monoclinic zirconium oxide, nickel substituting for zirconium, charge +1, spin 1/2, about C1 symmetry, nucleus: Zr with 7 O at 2.04 to 2.42 Å, 2.42 Å from the atom with the most spin / HSE06 (remark: hardly checked against measurements for such a metal; a lower, rearranged state exists; the isotropic part lacks core polarization) / axial hyperfine parameter b of ⁹¹Zr (defined by A∥ = a + 2b) 0.28 MHz